formula, symmetry, method, result
Li2PbIrO6, R3, r²SCAN shifted to the HSE06 gap, refractive index at 589 nm (across c) 3.00; refractive index at 589 nm (along c) 2.55
tetragonal RaLa2MnS5, #140, r²SCAN+rVV10 shifted to the HSE06 gap, refractive index at 589 nm (across c) 2.71; refractive index at 589 nm (along c) 2.75
rhombohedral Yb6IrO12, #148, r²SCAN shifted to the HSE06 gap, refractive index at 589 nm (across c) 3.24; refractive index at 589 nm (along c) 2.94
tetragonal Cu2FeSnS4, #121, r²SCAN shifted to the HSE06 gap, refractive index at 589 nm (across c) 3.40; refractive index at 589 nm (along c) 3.77
triclinic NaCuH3, #2, r²SCAN shifted to the HSE06 gap, refractive index at 589 nm (at 39° from b) 1.86; refractive index at 589 nm (at 47° from c) 1.92; refractive index at 589 nm (at 7° from a) 2.45
monoclinic Cs2KUTe4, #10, r²SCAN+rVV10 shifted to the HSE06 gap, refractive index at 589 nm (along b) 2.36; refractive index at 589 nm (at 53° from a) 2.33; refractive index at 589 nm (at 36° from c) 2.86
rhombohedral Tl2CeU3O12, #166, r²SCAN shifted to the HSE06 gap, refractive index at 589 nm (across c) 2.11; refractive index at 589 nm (along c) 2.15
hexagonal HoHS, #187, r²SCAN shifted to the HSE06 gap, refractive index at 589 nm (across c) 2.78; refractive index at 589 nm (along c) 2.72
Na3PaTi2S6, C2/m, r²SCAN shifted to the HSE06 gap, refractive index at 589 nm (at 31° from b) 2.12; refractive index at 589 nm (at 9° from c) 2.35; refractive index at 589 nm (at 31° from a) 3.47
monoclinic Zn4V2O9, #4, r²SCAN shifted to the HSE06 gap, refractive index at 589 nm (at 20° from a) 2.09; refractive index at 589 nm (along b) 2.12; refractive index at 589 nm (at 47° from c) 2.15
trigonal NaMgCrF6, #163, r²SCAN+U shifted to the HSE06 gap, refractive index at 589 nm (across c) 1.44; refractive index at 589 nm (along c) 1.42
NaLa(SeO4)2, P-1, r²SCAN shifted to the HSE06 gap, refractive index at 589 nm (at 26° from c) 1.73; refractive index at 589 nm (at 8° from b) 1.73; refractive index at 589 nm (at 16° from a) 1.78